Al-doped Σ5 (210)[001] symmetric tilt grain boundary in fcc Ir, substituting for Ir, 3.03 solute atoms per nm² | r2SCAN | nearest-neighbour Al–Ir spacing (minimum): 2.38 Å | Bader charge on the aluminum solute: 2.26 e | change in grain boundary normal expansion with respect to the clean boundary: -0.08 Å